Calculated properties

## amorphous InGaZnO4, Zn atom (bonded to 4 O; 3.81 Å from the defect) at an O vacancy holding one H (charge -1; as H on metal; the missing O was bonded to 1 In, 1 Ga and 1 Zn; nearest metals In at 1.5 Å, Ga at 1.6 Å, Ga at 2.6 Å, Ga at 3.5 Å and Ga at 3.6 Å)
HSE06 on r²SCAN geometries results
remark: such values missed their lab check; a learned potential made the glass; the structure isn't a minimum in HSE06; metals trap two of the electrons, and in HSE06 such forms are almost never as stable as charge +1
quadrupole coupling C_Q of ⁶⁷Zn: -29.5 MHz